Computed values

Boltzmann transport at a constant relaxation time (r²SCAN's bands fitted to HSE06's, with spin-orbit coupling) run on AuSbTe (C2/c), temperature: 600, bands: hse06, doping: 19 finished: p-type Seebeck coefficient S (10¹⁹ cm⁻³, 600 K, CRTA) = 385 uV/K, conductivity mass of holes (p = 10¹⁹ cm⁻³, T = 600 K) = 0.44 m_e, Fermi surface complexity factor at a hole concentration of 10¹⁹ cm⁻³ and 600 K = 8.4, peak thermoelectric power factor (PF) for holes at 600 K with a constant relaxation time of 10 fs = 55.3 μW/(cm K²), peak thermoelectric power factor (PF) for holes along the most favourable axis at 600 K with a constant relaxation time of 10 fs = 99.7 μW/(cm K²), thermoelectric power factor (PF) anisotropy ratio, best/worst axis, with hole doping optimised for the best axis (T = 600 K) = 3.1
Boltzmann transport at a constant relaxation time (r²SCAN's bands fitted to HSE06's, with spin-orbit coupling) run on CuAu3Ga2Al2Te8 (P-4), temperature: 600, bands: hse06, doping: 19 finished: p-type Seebeck coefficient S (10¹⁹ cm⁻³, 600 K, CRTA) = 341 uV/K, conductivity mass of holes (p = 10¹⁹ cm⁻³, T = 600 K) = 0.52 m_e, Fermi surface complexity factor at a hole concentration of 10¹⁹ cm⁻³ and 600 K = 1.6, peak thermoelectric power factor (PF) for holes at 600 K with a constant relaxation time of 10 fs = 14.7 μW/(cm K²), peak thermoelectric power factor (PF) for holes along the most favourable axis at 600 K with a constant relaxation time of 10 fs = 15.7 μW/(cm K²), thermoelectric power factor (PF) anisotropy ratio, best/worst axis, with hole doping optimised for the best axis (T = 600 K) = 1.3